DFT results

crystal, space group, method, G0W0 band narrowing at the Fermi level (r2SCAN starting point) [%], width of the occupied bands in r²SCAN-based single-shot GW [eV], quasiparticle residue ZF at the Fermi surface in G₀W₀ starting from r2SCAN
barium cadmium tantalum oxide Ba₂CdTaO₆, "Fm3̄m, No. 225", G0W0 from r2SCAN, -1, 5.31, 0.54
Ta₂O₃N, "Pn3̄m, No. 224", G0W0 from r2SCAN, 18, 0.79, 0.56
potassium hafnium rhenium oxide K₂HfReO₆, "R3̄m, No. 166", G0W0 from r2SCAN, 2, 0.69, 0.50